DFT (r2SCAN) gives Pd2AsTe (space group P-6m2) a formation energy of -0.30 eV atom⁻¹.

r²SCAN+SOC gives Hf2Zr2Ti3N7 (space group R3m, no. 160) (remark: doubtful: it includes the strain energy of another functional's geometry) a formation energy of -1.89 eV atom⁻¹.

PET-OMat-S (machine-learned potential) gives Pd8Si2P (space group C2/m) a formation energy of -0.57 eV atom⁻¹.

rev-vdW-DF2 predicts that Ta5S8 (space group C2/m, no. 12) has a formation energy of -1.21 eV atom⁻¹.

DFT-PBEsol predicts that BaPd2Ge (space group P6_3/mmc, no. 194) has a formation energy of -0.65 eV atom⁻¹.

OFR2 predicts that Pd4As (space group P-421c) (remark: doubtful: it includes the strain energy of another functional's geometry) has a formation energy of -0.27 eV atom⁻¹.

hybrid DFT (HSE06) gives Ba2Lu2O5 (space group C2/m, no. 12) a formation energy of -3.18 eV atom⁻¹.

SCAN predicts that Sc5SiSe4 (space group I4/m, no. 87) (remark: doubtful: it includes the strain energy of another functional's geometry) has a formation energy of -1.64 eV atom⁻¹.

hybrid DFT (HSE06) predicts that ZrTaRu (space group I4mm, no. 107) (remark: doubtful: it includes the strain energy of another functional's geometry) has a formation energy of -0.52 eV atom⁻¹.

rev-vdW-DF2 gives a sheet of Ti2Te2P (space group R-3m) (1 layer) a formation energy of -0.89 eV atom⁻¹.

SevenNet-l3i5 (machine-learned potential) gives VMnFeCo (space group F-43m) a formation energy of -0.15 eV atom⁻¹.

DFT (r2SCAN) gives RuWO5 (space group Amm2) a formation energy of -1.69 eV atom⁻¹.

DFT-PBEsol gives Ru2Ni7PtPd2 (space group I4mm, no. 107) a formation energy of 0.05 eV atom⁻¹.

hybrid DFT (HSE06) predicts that CrMnRuAs (space group F-43m, no. 216) (remark: doubtful: it includes the strain energy of another functional's geometry) has a formation energy of -0.23 eV atom⁻¹.

DFT-PBEsol gives In2Cu2Hf2SeS5 (space group Pm) a formation energy of -0.94 eV atom⁻¹.

hybrid DFT (HSE06) gives Y5ScAsS5 (space group P1, no. 1) a formation energy of -2.11 eV atom⁻¹.

SevenNet-0 (machine-learned potential) predicts that a nanosheet of plutonium tribromide (space group Cmcm, no. 63) (1 layer) (remark: doubtful: it includes the strain energy of another functional's geometry) has a formation energy of -1.76 eV atom⁻¹.

PET-OMat-S (machine-learned potential) gives InGa3Al2N6 (space group R3, no. 146) a formation energy of -0.72 eV atom⁻¹.

DFT (r2SCAN) predicts that LuAg2O4 (space group I4_1/a, no. 88) has a formation energy of -1.50 eV atom⁻¹.

DFT (r2SCAN) gives FeCoSi (space group Pnma, no. 62) (remark: doubtful: it includes the strain energy of another functional's geometry) a formation energy of -0.25 eV atom⁻¹.

PET-OMat-S (machine-learned potential) gives ordered AgAl0.25Ga0.75Te2 (space group P1, no. 1) a formation energy of -0.26 eV atom⁻¹.

DFT-PBEsol predicts that Ge6TeSeS4 (space group Cm) has a formation energy of -0.24 eV atom⁻¹.

SevenNet-0 (machine-learned potential) gives Ru2AgCu3 (space group Amm2) a formation energy of 0.41 eV atom⁻¹.

DFT (r2SCAN) predicts that LaAuGe (space group P-6m2, no. 187) has a formation energy of -0.95 eV atom⁻¹.